Computed values

With harmonic transition-state theory on rev-vdW-DF2, we obtain for the reaction Ru(chd)(CO)3* → Ru(chd)(CO)2* + CO* on Ru(0001) precovered with 10.1 H per nm² (1.59 nm² cell, chd: 1,3-cyclohexadiene) (remark: this method missed its lab check on clean surfaces' barriers; the search may have missed a lower arrangement of the layer; no saddle was found on the path; may be too fast, as any rise to the separated fragments isn't counted) a log10 γ (reaction probability per gas-phase collision with the surface, no blocking by the layer, 300 °C) of 0.0.
Calculations on the reaction Mo((CH3)3CN)2(N(CH3)2)2* → Mo((CH3)3CN)(N(CH3)2)2* + (CH3)3CN* on Mo(110) precovered with 3.4 C2H5 per nm² (1.75 nm² cell) with harmonic transition-state theory on r2SCAN+rVV10//rev-vdW-DF2 (remark: the same calculation in rev-vdW-DF2 missed its lab check on clean surfaces' barriers; may be too fast, as any rise to the separated fragments isn't counted) yield a log10 γ (reaction probability per gas-phase collision with the surface, no blocking by the layer, 300 °C) of 0.0.